LaPb2TaO6 (C2/m), +2.4% equibiaxial strain in (001), other strain components zero
functional: DFT (PBEsol)
electron band mass: 0.36 mₑ

CdZnS2 (Cm), -0.5% uniaxial strain along [001]
functional: DFT (PBEsol)
electron band mass: 0.14 mₑ

ordered W0.25Mo0.75S2 (Imm2), -2% isotropic strain within the (010) plane
functional: PBE+D3(BJ)
remark: doubtful
electron band mass: 0.50 mₑ

MoSTe, sheet, +1% uniaxial strain along a shortest lattice vector
functional: LDA (VWN)
electron band mass: 0.65 mₑ

ordered Cd0.75Zn0.25I2, two-dimensional (2D) nanosheet
functional: DFT-LDA
remark: doubtful
electron band mass: 0.42 mₑ

Sr2InVO6 (Fm-3m)
functional: DFT (PBEsol)
electron band mass: 2.11 mₑ

GeSiO4 (P321), at 9 GPa
functional: vdW-DF-cx
electron band mass: 0.84 mₑ

InAl2GaS6 (Cm)
functional: DFT (PBE)
electron band mass: 0.63 mₑ